DFT results

r²SCAN-L predicts that Rb3CsTe2 (space group P-4m2) has a calculated band gap of 2.0 eV.
SCAN+rVV10 predicts that Ga3AlPAs3 (space group Amm2) (remark: doubtful: it includes the strain energy of another functional's geometry) has a formation energy of -0.4 eV/atom.